Simulation summary

We ran r²SCAN shifted to the HSE06 gap on BBr$_2$CCa$_3$N (Pnma) and found that its energy at which direct absorption first reaches 1 per micrometre is 3.27 eV, its calculated absorption edge offset above E$_g$ is 0.12 eV, its energy at which direct absorption first reaches 10 per micrometre is 3.93 eV, its direct contribution to the absorption coefficient at 589 nm is 0.00 per μm and its η$_{max}$ of an ideal 0.5 μm thick solar cell (direct transitions only) is 2.5 %. We ran r²SCAN shifted to the HSE06 gap on B$_2$O$_5$Ra$_2$ (P$\bar{1}$) and found that its energy at which direct absorption first reaches 1 per micrometre is 5.88 eV, its calculated absorption edge offset above E$_g$ is 0.79 eV, its energy at which direct absorption first reaches 10 per micrometre is 6.69 eV, its direct contribution to the absorption coefficient at 589 nm is 0.00 per μm and its η$_{max}$ of an ideal 0.5 μm thick solar cell (direct transitions only) is 0.0 %. When I$_3$O$_9$Yb (P2$_1$/c) is calculated with r²SCAN shifted to the HSE06 gap, the energy at which direct absorption first reaches 1 per micrometre is 4.40 eV, the calculated absorption edge offset above E$_g$ is 0.05 eV, the energy at which direct absorption first reaches 10 per micrometre is 7.74 eV, the direct contribution to the absorption coefficient at 589 nm is 0.00 per μm and the η$_{max}$ of an ideal 0.5 μm thick solar cell (direct transitions only) is 0.0 %. When Br$_6$NaRb$_2$U (P2$_1$/c) is calculated with r²SCAN+U shifted to the HSE06 gap, the energy at which direct absorption first reaches 1 per micrometre is 3.15 eV, the calculated absorption edge offset above E$_g$ is 0.04 eV, the energy at which direct absorption first reaches 10 per micrometre is 3.30 eV, the direct contribution to the absorption coefficient at 589 nm is 0.00 per μm and the η$_{max}$ of an ideal 0.5 μm thick solar cell (direct transitions only) is 2.3 %. When ClCs$_2$F$_5$Tc (I4mm) is calculated with r²SCAN shifted to the HSE06 gap, the energy at which direct absorption first reaches 1 per micrometre is 4.30 eV, the calculated absorption edge offset above E$_g$ is 0.08 eV, the energy at which direct absorption first reaches 10 per micrometre is 5.80 eV, the direct contribution to the absorption coefficient at 589 nm is 0.00 per μm and the η$_{max}$ of an ideal 0.5 μm thick solar cell (direct transitions only) is 0.0 %. When Na$_4$O$_6$SbSc (C2) is calculated with r²SCAN shifted to the HSE06 gap, the energy at which direct absorption first reaches 1 per micrometre is 5.01 eV, the calculated absorption edge offset above E$_g$ is 0.16 eV, the energy at which direct absorption first reaches 10 per micrometre is 5.57 eV, the direct contribution to the absorption coefficient at 589 nm is 0.00 per μm and the η$_{max}$ of an ideal 0.5 μm thick solar cell (direct transitions only) is 0.0 %. When α-MnO$_2$ is calculated with r²SCAN+U shifted to the HSE06 gap, the energy at which direct absorption first reaches 1 per micrometre is 3.13 eV, the calculated absorption edge offset above E$_g$ is 0.10 eV, the energy at which direct absorption first reaches 10 per micrometre is 3.72 eV, the direct contribution to the absorption coefficient at 589 nm is 0.00 per μm and the η$_{max}$ of an ideal 0.5 μm thick solar cell (direct transitions only) is 3.1 %. When CoO$_8$Sr$_4$Ta (Cmmm) is calculated with r²SCAN+U shifted to the HSE06 gap, the energy at which direct absorption first reaches 1 per micrometre is 4.37 eV, the calculated absorption edge offset above E$_g$ is 0.56 eV, the energy at which direct absorption first reaches 10 per micrometre is 4.79 eV, the direct contribution to the absorption coefficient at 589 nm is 0.00 per μm and the η$_{max}$ of an ideal 0.5 μm thick solar cell (direct transitions only) is 0.0 %.